With r²SCAN, we obtain for a random substitutional alloy of Nb0.25Cr0.75 (space group Im-3m) a volume of 14.4 Å³ per atom.
With r²SCAN, we obtain for rhombohedral MgPdF6 (magnesium palladium fluoride) (space group R-3) a formation energy of -2.36 eV per atom.
Calculations on interstitial Au in diamond cubic Si (space group Fd-3m) (in the growth that favours it most) with r2SCAN with HSE06 band edges yield a formation energy with Fermi level in mid gap of 2.81 eV.
With r²SCAN, we obtain for a (001)-oriented surface of monoclinic Ba2SrRhO6 (barium strontium rhodium oxide) (space group C2/m) (half a layer of Sr termination above O, from the bulk band edges) an ionization potential of 2.97 eV.
Calculations on the (011) surface of Na2TeO3 (space group P21/c) (ending in O over Te, from the bulk band edges) with r²SCAN yield an electron affinity of 1.71 eV.
With r2SCAN with HSE06 band edges, we obtain for Bi on Mo's site in Cs5BiMo4O16 (space group C2/c) (site 8f at 0.21 0.31 0.64, in the growth that favours it most) a formation energy with Fermi level in mid gap of 3.29 eV.
Calculations on the tetragonal TmNi2B2C (101) surface (space group I4/mmm) (half a layer of Tm termination above Ni) with r²SCAN yield a work function of 2.72 eV.
With r2SCAN+U, we obtain for a random substitutional alloy of Sr2V0.5Mn0.5O4 (space group I4/mmm) a volume of 13.2 Å³ per atom.
Calculations on a dilute Mn impurity in hexagonal TaSi2 with r²SCAN (remark: it replaces Ta; with a chemical potential of -1.38 eV for the replaced atom) yield a heat of solution from its element of 0.21 eV.
With HSE06, we obtain for lanthanum at the aluminum position neighboring interstitial copper in sapphire (Al2O3) a binding energy (positive if they attract) (Fermi level at mid-gap) of 0.33 eV and a binding energy (positive if they attract) (between neutral defects) of 0.73 eV.
With HSE06, we obtain for Au vacancy in RbAuBr4 (space group P21/c) a transition level above valence band (+1/0) of 1.68 eV, a transition level below conduction band (+1/0) of 0.76 eV, a transition level above valence band (0/-1) of 1.78 eV and a transition level below conduction band (0/-1) of 0.66 eV.
With r2SCAN+rVV10 with HSE06 band edges, we obtain for V vacancy in V2O3(SeO3)2 (space group P21/c) (site 4e at 0.39 0.13 0.63) a transition level above valence band (-1/-2) of 2.41 eV, a transition level below conduction band (-1/-2) of 0.89 eV, a transition level above valence band (-2/-3) of 2.89 eV, a transition level below conduction band (-2/-3) of 0.41 eV, a transition level above valence band (-3/-5) of 2.96 eV and a transition level below conduction band (-3/-5) of 0.35 eV.
Calculations on a lithium monovacancy in monoclinic Li2HPO3·H2O (space group P21/c) (4e Wyckoff site, (x, y, z) = (0.31, 0.16, 0.44)) with r2SCAN+rVV10 with HSE06 band edges (remark: further charges may be stable) yield an emission width at 300 K (electron capture at charge 0) of 0.84 eV.
With HSE06, we obtain for a rhodium-on-strontium antisite in monoclinic Sr2RhSbO6 (space group P21/c) a transition level above valence band (+1/0) of 1.18 eV and a transition level below conduction band (+1/0) of 0.85 eV.
With r²SCAN, we obtain for a random substitutional alloy of BaPtGe1.5Si1.5 (space group I4mm) a mean nearest neighbour distances (Pt–Ge) of 2.56 Å, a mean nearest neighbour distances (Pt–Si) of 2.47 Å, a mean nearest neighbour distances (Ge–Ge) of 2.73 Å, a mean nearest neighbour distances (Ge–Si) of 2.69 Å and a mean nearest neighbour distances (Si–Si) of 2.62 Å.
Calculations on the monoclinic TlH2PO4 (100) surface (space group P21/c) (half a layer of H termination above O) with r²SCAN yield an empty surface states below conduction bottom of 0.29 eV and a tensile surface stress averaged over directions of 0.1 N/m.
With r2SCAN with HSE06 band edges, we obtain for Se vacancy in Mg6SeS5 (space group C2/m) (in the growth that favours it most) a formation energy with Fermi level in mid gap of 0.30 eV.
With r2SCAN with HSE06 band edges, we obtain for strontium at the potassium position in monoclinic KH3Se2O8 (space group P21/c) (μi fixed by the host's decomposition phases) (remark: further charges may be stable) a formation energy with Fermi level in mid gap of 0.94 eV.
With r²SCAN, we obtain for the wurtzite-derived Mg2PN3 (010) surface (N termination above Mg2P) an outer atoms move out from slab middle (N) of -0.08 Å.
Calculations on O vacancy in GaVO4 (space group C2/m) (site 4i at 0.14 0 1.0) with r2SCAN with HSE06 band edges yield a zero phonon line (hole capture at charge +1) of 2.50 eV, a relaxation energy (hole capture at charge +1) of 0.65 eV, a mean phonon energy (hole capture at charge +1) of 87 meV, a lower bound on the Huang Rhys factor (hole capture at charge +1) of 7.5, a classical barrier to nonradiative capture (hole capture at charge +1) of 1.32 eV and an emission peak if radiative (hole capture at charge +1) of 1.85 eV.
Calculations on a (10-1)-oriented surface of monoclinic Sr2SnGe (strontium tin germanide) (space group P21/m) (2 Sr termination above SnGe) with r²SCAN yield an outer atoms move out from slab middle (Sr) of -0.07 Å.
With r2SCAN+rVV10, we obtain for the orthorhombic Ca-Al-Bi compound Ca5Al2Bi6 (010) surface (space group Pbam) (Ca termination above Bi) a tensile surface stress averaged over directions of -0.2 N/m.
Calculations on a random substitutional alloy of Mo3Se2Te2 (space group R-3) with r²SCAN yield a mean nearest neighbour distances (Mo–Se) of 2.61 Å and a mean nearest neighbour distances (Mo–Te) of 2.78 Å.
With r²SCAN, we obtain for the spinel Yb2MgS4 (110) surface (half a layer of YbS2 termination above YbMgS2, from the bulk band edges) an electron affinity of 5.16 eV.
With DD-RSH-CAM, we obtain for Zn on Se's site in ZnBe3Se4 (space group P-43m) a transition level above valence band (+2/+1) of 1.82 eV, a transition level below conduction band (+2/+1) of 2.17 eV, a transition level above valence band (+1/0) of 2.65 eV, a transition level below conduction band (+1/0) of 1.34 eV, a transition level above valence band (0/-1) of 2.93 eV and a transition level below conduction band (0/-1) of 1.07 eV.
Calculations on a copper-on-zinc antisite in stannite CuZn2InS4 with r2SCAN with HSE06 band edges yield a transition level above valence band (0/-1) of 0.90 eV and a transition level below conduction band (0/-1) of 1.14 eV.
Calculations on the monoclinic CsTa(PO4)2 (001) surface (space group C2/m) (half a layer of Cs termination above O) with r²SCAN yield an outer atoms move out from slab middle (Cs) of -0.33 Å.
With HSE06, we obtain for Ca on Zr's site next to Sr on Zr's site in monoclinic ZrO2 (space group P21/c) (remark: the host may rearrange around Ca_Zr–Sr_Zr(+1); a lower state of Ca_Zr–Sr_Zr(+1) may be missing; the host may rearrange around Ca_Zr(0); the host may rearrange around Sr_Zr(0)) a binding energy (positive if they attract) (Ca_Zr(0) + Sr_Zr(0) + h⁺ → Ca_Zr–Sr_Zr(+1)) of 1.95 eV.
Calculations on a neutral B vacancy in CrB-type VB (space group Cmcm) (B-rich) with r²SCAN yield a unrelaxed formation energy of 3.38 eV and a change of net moment of 0.0 μB.
With r2SCAN with HSE06 band edges, we obtain for a sulfur monovacancy in monoclinic SrCa5S6 (strontium calcium sulfide) (space group C2/m) (crystallographic position 8j, x/a = 0.24, y/b = 0.33, z/c = 0.75) (remark: further charges may be stable) a unpaired electrons (charge +2) of 0.00, a unpaired electrons (charge +1) of 1 and a unpaired electrons (charge 0) of 0.00.
Calculations on cobalt at the magnesium position in tetragonal Mg3CdTe4 (magnesium cadmium telluride) (space group P-4m2) (2f site at (0.5, 0.5, 0.25)) with r2SCAN+rVV10 with HSE06 band edges yield a transition level above valence band (+1/0) of 0.04 eV, a transition level below conduction band (+1/0) of 2.73 eV, a transition level above valence band (0/-1) of 2.07 eV and a transition level below conduction band (0/-1) of 0.70 eV.
Calculations on the triclinic BaC2O4 (012) surface (space group P-1) (2 O termination above O, from the bulk band edges) with HSE06 yield an electron affinity of 2.50 eV.